First-principles data

At the r2SCAN level, C on N's site next to Ge on Si's site in β-Si3N4 [P63/m] (charge +1, C1 symmetry, atom: the defect's C, with 1 N, 2 Si and 1 Ge as neighbours) shows a largest eigenvalue of the on-site force-constant matrix (all other atoms held fixed) of 29.7 eV/Å², an on-site force constant along the intermediate principal axis (all other atoms fixed) of 28.6 eV/Å² and a minimum principal value of the onsite force-constant tensor Φii (all other atoms clamped) of 13.9 eV/Å².